Simulation summary

We ran r2SCAN+rVV10 on the ligand transfer F* + Si(CH3)4 → CH3* + SiF(CH3)3, which hands CH3 to a top La atom (originally bonded to 9 F) on (0001) LaF$_{3}$ (1.33 nm² cell) and found that its net Bader charge on the reacting La atom at the saddle point is 2.31 e, its net Bader charge on the reacting F atom at the saddle point is -0.90 e, its net Bader charge on the reacting Si atom at the saddle point is 2.98 e and its net Bader charge on the reacting C atom at the saddle point is -0.51 e.